First-principles data

Calculations on MnCrY2O6(010) (P21/c, monoclinic) (11.3 Å thick) with HSEsol (remark: not the ground state) yield a largest atomic spin magnetic moment of 3.427 Bohr magnetons.
With r2SCAN, we obtain for a Sn-for-Co substitution in double perovskite NbCoSr2O6 (Fm-3m, cubic) (1 out of 4) a largest atomic spin magnetic moment of 2.978 Bohr magnetons.
With r2SCAN, we obtain for RuZr2Sr3O9 (P4/mmm, tetragonal) (remark: doubtful) a largest atomic spin magnetic moment of 1.265 Bohr magnetons.
Calculations on Ru3Ca2O8 (P1, triclinic) with LDA (remark: doubtful: the moment doesn't fit the electron count, so bands are partly filled on this k-mesh) yield a largest atomic spin magnetic moment of 1.002 Bohr magnetons.
Calculations on a neutral vacancy on the Ir sublattice in IrBa (R-3m, rhombohedral) (28-atom simulation cell) with r2SCAN+rVV10 yield a largest atomic spin magnetic moment of 0.558 Bohr magnetons.
With PBEsol, we obtain for a film with its surfaces parallel to the (001) planes of GaNiO3 (thickness ≈ 9 Å, indexed as {0001} in the underlying hexagonal cell, In substituted for the outermost Ga) a largest atomic spin magnetic moment of 1.288 Bohr magnetons.
With r2SCAN, we obtain for CrCs4S4 (I-42m, tetragonal) a largest atomic spin magnetic moment of 2.072 Bohr magnetons.
With rev-vdW-DF2, we obtain for CoMnTiGe(110) (F-43m, cubic) (8.1 Å thick) a largest atomic spin magnetic moment of 2.573 Bohr magnetons.